amorphous Ga2O3, Ga atom (with a share of the trapped electrons; neighbours O at 1.88, 1.96 and 1.99 Å; nearest metal Ga at 2.41 Å; 1.9 Å from the defect) at an O vacancy holding one H (charge -1; as H on metal; the missing O was bonded to 3 Ga; nearest metals Ga at 1.7 Å, Ga at 1.9 Å, Ga at 2.3 Å, Ga at 3.4 Å and Ga at 3.6 Å) by LAK ΔSCF on r2SCAN geometries (remark: not checked against measurements; a learned potential made the glass; metals trap two of the electrons, and in HSE06 such forms are almost never as stable as charge +1; without the cell's charged background, about 0.2 eV higher per unit of positive charge) -> gallium 2p core-level binding energy minus its mean value in the film without defects -0.57 eV
aqueous Si(OSiH3)F2-OSiH3 + HF2⁻ reaction (Si–O cleavage, SiO2 cluster model), 3 further explicit waters, etchant at 1 mol/L, associative path by DLPNO-CCSD(T)/CBS//B3LYP-D4 plus ωB97M-V/SMD solvation (remark: this method missed its lab check; the change with temperature is unreliable) -> log10 of the per-bond transition state theory rate in s⁻¹ at 80 °C in 1 M etchant 5.5
amorphous SiO2 with 4.1 OH per nm², (1,3-cyclohexadiene)(p-cymene)ruthenium adsorbed on a full inhibitor layer of acetic acid (bound by AcOH + OH* → C2H3O2* + H2O; 3.4 per nm²), less one molecule per cell,, 1.45 nm² cell by transition-state theory on HSE06-D3(BJ)//r2SCAN+rVV10 (remark: not checked against measurements; one patch of a glass that a learned potential made; the slab has a lower form; with estimated vibrations) -> Arrhenius Ea for molecular desorption at 250 °C 0.88 eV, log10 k_des (k_des in s⁻¹) for desorption of the intact molecule at 150 °C 8.5, log10 k_des (k_des in s⁻¹) for desorption of the intact molecule at 250 °C 10.5, log10 k_des (k_des in s⁻¹) for desorption of the intact molecule at 350 °C 11.8
a-InGaZnO (In:Ga:Zn = 4:2:3), O atom (bonded to 1 In and 3 Zn; 3.41 Å from the defect) at interstitial H (charge +1; as a hydroxyl; nearest metals Zn at 2.3 Å, Zn at 2.6 Å, Zn at 2.7 Å, In at 2.8 Å and In at 2.8 Å) by r²SCAN (remark: not checked against measurements; a learned potential made the glass; without the cell's charged background, about 0.2 eV higher per unit of positive charge; with the core hole its sign may differ) -> initial-state O 1s core-level shift (CLS) from the mean O binding energy in the defect-free film -0.36 eV, initial-state O 1s core-level binding energy shift relative to the same atom in the defect-free structure 0.15 eV
amorphous indium zinc oxide with an atomic In:Zn ratio of 1:5, O atom (bonded to 4 Zn; to 5 Zn without the defect; 2.54 Å from the defect) at an O vacancy holding one H (charge +1; as H on metal; the missing O was bonded to 4 Zn; nearest metals Zn at 2.0 Å, Zn at 2.1 Å, Zn at 2.2 Å, Zn at 2.6 Å and Zn at 3.6 Å) by r²SCAN (remark: not checked against measurements; a learned potential made the glass; includes a lasting rearrangement of the glass; without the cell's charged background, about 0.2 eV higher per unit of positive charge; with the core hole its sign may differ) -> initial-state O 1s core-level shift (CLS) from the mean O binding energy in the defect-free film 0.95 eV, initial-state O 1s core-level binding energy shift relative to the same atom in the defect-free structure 0.36 eV
free-standing ZrO2 slab (parent phase: polar orthorhombic Pca21, orientation: (101), cation layers: 8), polar axis c, in-plane lattice relaxed, with areas as cut, with 1 × (OH⁻ added on the positive face and H⁺ added on the negative face) per 37 Å² cell by HSE06 on r2SCAN+rVV10 geometries (remark: not checked against measurements; sensitive to the arrangement of H; the k-mesh can miss a band edge) -> ionization energy I at the face with positive polarization charge 6.92 eV, ionisation energy at the polarisation's negative face 6.95 eV, P+ surface electron affinity 1.66 eV, EA (negative polar face) 1.69 eV, calculated electronic band gap (counting any surface states) 5.26 eV
a-InGaZnO (In:Ga:Zn = 3:2:1), Ga atom (bonded to 4 O; 3.70 Å from the defect) at an O vacancy (charge +2; the missing O was bonded to 3 In and 1 Ga; nearest metals In at 2.1 Å, In at 2.5 Å, In at 2.5 Å, Ga at 2.8 Å and Ga at 3.7 Å) by r²SCAN (remark: not checked against measurements; a learned potential made the glass; without the cell's charged background, about 0.2 eV higher per unit of positive charge; with the core hole its sign may differ) -> initial-state Ga 1s core-level shift (CLS) from the mean Ga binding energy in the defect-free film -0.01 eV, initial-state Ga 1s core-level binding energy shift relative to the same atom in the defect-free structure -0.14 eV
beta-Si3N4 [P63/m], C on Si's site next to interstitial H, net spin 0 μB at charge -1 and 1 μB at charge -2 by r²SCAN (remark: it has rearranged away from the named sites; one charge is never the lowest (negative U)) -> generalized coordinate change ΔQ, charge states -1/-2 3.47 amu^½ Å, maximum displacement of any atom between the q = -1 and q = -2 geometries 0.64 Å